Calculated properties

1. sapphire (Al2O3), Os_Al, in its lowest form at each charge: r²SCAN (remark: not checked against measurements) minimum principal component of the elastic dipole tensor, charge state -1, Fermi level at the valence band maximum (positive for expansion) 8.6 eV, second-largest principal value of the elastic dipole tensor Pij at q = -1 with the Fermi level at the valence band edge (positive sign for expansion) 17.7 eV, most positive principal value of the elastic dipole tensor for charge state -1, Fermi level pinned at the VBM (positive for an expansive defect) 17.7 eV
2. a-In–Ga–Zn–O with cation ratio In:Ga:Zn = 10:1:1, In atom (bonded to 5 O; 3.88 Å from the defect) at interstitial H (charge -1; as H on metal; nearest metals Zn at 1.8 Å, In at 1.9 Å, In at 2.9 Å, In at 3.3 Å and In at 3.4 Å): HSE06 on r²SCAN geometries (remark: such values missed their lab check, which had only other elements; a learned potential made the glass; the structure isn't a minimum in HSE06; usually not the lowest form at this charge) ¹¹⁵In quadrupole coupling C_Q (eQV_zz/h) 196 MHz
3. gaseous PO(OH), name: hydroxooxophosphorus: G0W0@ωB97X-D3(BJ)//ωB97X-D3(BJ) (remark: not checked against measurements) EB of occupied level 7 (numbered from the HOMO, degenerate levels grouped) 20.9 eV, EB of occupied level 8 (numbered from the HOMO, degenerate levels grouped) 30.9 eV, EB of occupied level 9 (numbered from the HOMO, degenerate levels grouped) 33.5 eV
4. the gas-phase reaction RuCp2 + Si(OCH3)(OSiH3)3 → Ru(CH3O)Cp + Si(OSiH3)3(cyclo[CHCHCHCHCH]), second reactant: a molecular model of a methoxy group; surface modeled: silica: PBE0-D3(BJ)//ωB97X-D3(BJ) (remark: not checked against measurements; another of the model's groups binds in the highest saddle, which may lie too low; a lower saddle may exist) TS enthalpy at 298 K relative to separated reactants (singlet pathway, step 2 of 2) 289.3 kJ/mol